Calculations on Mg on In's site with added H near the interface of amorphous HfO2 on amorphous In3GaZn2O8 (3.2 Å into the amorphous In3GaZn2O8 from interface 1) with r2SCAN (remark: one site in one model; one charge is only metastable; the glass itself may hold the carrier; the same calculation in HSE06 missed its lab check) yield an ε(+2/0) − E_VBM, a-In3GaZn2O8 of -0.12 eV.

Calculations on V_O–2H complex near the interface of a-Al2O3 on a-In3GaZn2O8 (0.4 Å into the a-In3GaZn2O8 from interface 1) with TASK (remark: one site in one model; one charge is only metastable; the glass itself may hold the carrier; the passivant doesn't stay bonded at the defect; includes a wider rearrangement of the stack; the same calculation in HSE06 missed its lab check) yield an ε(+4/+3) − E_VBM, a-In3GaZn2O8 of 2.98 eV and an ε(+3/+2) − E_VBM, a-In3GaZn2O8 of -0.61 eV.